Simulation summary

Task: estimate the r2SCAN meta-GGA result for Zn2CuMgO4 (space group I-42m) (P = 6 GPa).
Answer: magnetization M 0.1 Bohr magnetons per atom

Task: estimate the HSE06 hybrid DFT result for Bi$_4$CrTe$_7$ (space group C2/m) (+1.6% biaxial strain in the (010) plane, other dimensions held).
Answer: magnetization M 0.3 Bohr magnetons per atom

Task: estimate the r2SCAN meta-GGA result for copper niobate (space group C2/m) (remark: not the ground state).
Answer: magnetization M 0.1 Bohr magnetons per atom

Task: estimate the r2SCAN meta-GGA result for VLaSrO$_4$ (space group Fmm2).
Answer: magnetization M 0.3 Bohr magnetons per atom

Q: What does vdW-DF2 give for CuNi$_3$Co$_4$ (space group P2/m)?
A: The magnetization M is 1.0 Bohr magnetons per atom.

Q: What does GAM give for NiCo$_2$RuGe$_2$ (space group P3m1) (on the lattice of RuCo2NiSi2)?
A: The magnetization M is 0.2 Bohr magnetons per atom.

Q: What does AM05 give for MnCrSb$_2$O$_8$ (space group Cmmm)?
A: The magnetization M is 0.6 Bohr magnetons per atom.

Task: estimate the HSEsol result for Co$_{10}$Mg$_2$As$_3$P (space group C2).
Answer: magnetization M 0.9 Bohr magnetons per atom

Task: estimate the PBEsol+SOC result for MnYC (space group P4$_2$/mmc) (remark: not the ground state).
Answer: magnetization M 0.8 Bohr magnetons per atom

Task: estimate the TASK result for Bi$_2$OsLiO$_6$ (space group R3).
Answer: magnetization M 0.3 Bohr magnetons per atom

Task: estimate the BLYP result for AgNi$_3$ (space group Pm$\bar{3}$m).
Answer: magnetization M 0.4 Bohr magnetons per atom

Q: What does SOGGA give for VPtSe3Te (space group No. 12)?
A: The magnetization M is 0.2 Bohr magnetons per atom.

Q: What does TPSS give for iron antimonate (space group I4$_1$md)?
A: The magnetization M is 0.5 Bohr magnetons per atom.

Task: estimate the PBEsol+SOC result for Ir$_2$CrGe (space group Fm$\bar{3}$m).
Answer: magnetization M 0.9 Bohr magnetons per atom

Task: estimate the TASK result for NiZrGeAs (space group P4/nmm) (remark: doubtful: the run may have ended in a false, metastable or unconverged electronic or spin state).
Answer: magnetization M 0.1 Bohr magnetons per atom

Q: What does r²SCAN+D4 give for C$_4$H$_{12}$Br$_4$CuN$_2$ (space group C2/c) (at 9 GPa)?
A: The magnetization M is 0.0 Bohr magnetons per atom.

Q: What does optPBE-vdW give for Al$_2$PdCo$_2$IrMn$_2$ (space group Imma)?
A: The magnetization M is 1.1 Bohr magnetons per atom.

Task: estimate the HSE06 hybrid DFT result for NpLi$_3$O$_4$ (space group Fmmm).
Answer: magnetization M 0.2 Bohr magnetons per atom

Q: What does v2-sregTM give for FeRuBa$_2$O$_6$ (space group Fm$\bar{3}$m) (-1.5% uniaxial strain along [111])?
A: The magnetization M is 0.8 Bohr magnetons per atom.

Task: estimate the r2SCAN meta-GGA result for Ba2LaIrO6 (space group C2/m).
Answer: magnetization M 0.2 Bohr magnetons per atom

Q: What does DFT (PBEsol) give for LuNiO3 (space group Pnma)?
A: The magnetization M is 0.2 Bohr magnetons per atom.

Task: estimate the DFT (PBEsol) result for Pd2Mn (space group Pnma) (remark: not the ground state).
Answer: magnetization M 1.5 Bohr magnetons per atom

Task: estimate the r2SCAN meta-GGA result for MnBiO4 (space group I41/amd) (spins up-down-up-down).
Answer: magnetization M 0.0 Bohr magnetons per atom

Task: estimate the DFT-LDA result for CoFePd$_2$ (space group Imm2) (on the lattice of Mn2FeCo).
Answer: magnetization M 1.0 Bohr magnetons per atom